First-principles data

lone Sn adatom on the Ru(0001)-(1×1)-H surface with H at the fcc sites / r2SCAN+rVV10 / shortest adatom–H bond length at the saddle point of the hop with the lowest activation energy 1.94 Å / perpendicular height at the transition state for the most favourable hop, referenced to the clean surface's highest atom 1.40 Å / Bader charge at the saddle point of the lowest-barrier hop 0.65 e / abs(μ_spin) on the adatom (Hirshfeld, easiest-hop saddle) 0.00 μ_B